Computed values

InZnRhSr (11-20) (space group #160) (t_film = 8.8 Å) was studied in r2SCAN+D3(BJ), where its vacuum work function equals 3.44 eV.
D011 nickel trialuminide (001) (t_film = 9.6 Å) was studied in BEEF-vdW, where its vacuum work function equals 4.20 eV.
Within r2SCAN, Cu4Ni5 (001) (space group #139) (t_film = 3.5 Å) (remark: doubtful) is found to have a vacuum work function of 4.81 eV.
A slab model of the (11-20) surface of Bi2SnHg (slab thickness ca. 9 Å, Miller indices {110} in the underlying cubic lattice, Zn substitution at the outermost Hg positions) was studied in PBEsol, where its vacuum work function equals 4.39 eV.
A slab model of the (11-20) surface of Zn2MgSrGe2 (ca. 9 Å thick, in the ordered crystal's own setting, outermost Zn sites occupied by Cd) was studied in MS1 (remark: doubtful), where its vacuum work function equals 3.38 eV.
The (001) surface of LaCoGe2 (space group Cmcm) (12.6 Å film) was studied in HISS, where its vacuum work function equals 3.85 eV.
SnInAu2Ba (110) (space group #129) (t_film = 7.3 Å) was studied in PBEsol, where its vacuum work function equals 3.64 eV.
Within HSE06, ordered Hf0.8Ti0.2N (100) (space group #87) (t_film = 14.1 Å) is found to have a vacuum work function of 2.19 eV.
Within r2SCAN+SOC, a two-dimensional (2D) nanosheet of WNbS2Te2 (remark: doubtful) is found to have a vacuum work function of 5.04 eV.
The (0001) surface of TiW3 (space group R-3m) (4.6 Å film) was studied in HSE06, where its vacuum work function equals 3.57 eV.
Within HSE06, a slab model of the (100) surface of In2Pd4Ca (ca. 8 Å thick, in the ordered crystal's own setting, outermost In sites occupied by Pb) is found to have a vacuum work function of 4.16 eV.
AlPt2Y3Mg3 (10-10) (space group #189) (t_film = 6.4 Å) was studied in PBEsol, where its vacuum work function equals 3.14 eV.
Within r2SCAN+SOC, PdNb8 (001) (space group #69) (t_film = 20.6 Å) is found to have a vacuum work function of 4.58 eV.
MoTaSi2C4 (11-20) (space group #156) (t_film = 6.3 Å) was studied in r2SCAN, where its vacuum work function equals 4.46 eV.
Within TM, Cr2W3 (110) (space group #123) (t_film = 8.6 Å) is found to have a vacuum work function of 4.91 eV.
In2BPAs2 (010) (space group #44) (t_film = 7.8 Å) was studied in r2SCAN, where its vacuum work function equals 4.55 eV.
Within r2SCAN, a (001) film of WNiSi (about 10 Å thick (on the ordered crystal's own axes), with Mo for the outermost W) is found to have a vacuum work function of 4.40 eV.
The (010) surface of TiMo (space group Pmmn) (7.9 Å film) was studied in HSE06, where its vacuum work function equals 3.35 eV.
AlCuNiZr (110) (space group #216) (t_film = 8.6 Å) was studied in vdW-DF-cx, where its vacuum work function equals 4.05 eV.
Within PBEsol, RhLaGe (001) (space group #12) (t_film = 10.4 Å) is found to have a vacuum work function of 2.55 eV.
Within HSE06, Ag5Au7 (010) (space group #12) (t_film = 13.0 Å) is found to have a vacuum work function of 4.61 eV.
Ti3Nb2C5 (110) (space group #12) (t_film = 8.7 Å) was studied in PBEsol, where its vacuum work function equals 3.61 eV.
PdTi2N (11-20) (space group #166) (t_film = 8.8 Å) was studied in PBEsol, where its vacuum work function equals 3.53 eV.
Within PBEsol, VNbC (100) (space group #62) (t_film = 15.7 Å) is found to have a vacuum work function of 3.42 eV.
The (100) surface of TaNb2Ru5 (space group Pbam) (13.5 Å film) was studied in BEEF-vdW, where its vacuum work function equals 4.37 eV.
Within PBEsol, GaScMg (10-10) (space group #189) (t_film = 6.0 Å) is found to have a vacuum work function of 3.27 eV.
Within r2SCAN, Zn2CuY3 (101) (space group #123) (t_film = 13.2 Å) is found to have a vacuum work function of 3.52 eV.
Within r2SCAN, the (010) surface of La2In (space group Pnma) (8.3 Å film) is found to have a vacuum work function of 3.19 eV.
The (11-20) surface of ZrMo2SiC4 (space group P3m1) (5.1 Å film) was studied in PBEsol, where its vacuum work function equals 4.13 eV.
Sc2SiS (11-20) (space group #166) (t_film = 5.5 Å) was studied in r2SCAN, where its vacuum work function equals 4.03 eV.
Within PBEsol, the (101) surface of Sc3RhNi2 (space group P4/mmm) (9.0 Å film) is found to have a vacuum work function of 3.61 eV.
Within r2SCAN, CuAu I (101) (t_film = 11.1 Å) is found to have a vacuum work function of 4.96 eV.